First-principles data

When Be<sub>3</sub>(AsO<sub>4</sub>)<sub>2</sub>·2H<sub>2</sub>O (space group C2/c, no. 15) is calculated with DFT (r2SCAN), the Fröhlich coupling constant α for electrons is 2.27, the conduction-band polaron binding energy is 183 meV, the polaron-renormalized electron effective mass is 0.86 m_0, the hole Fröhlich parameter α<sub>h</sub> is 5.59 and the average LO phonon energy is 78 meV.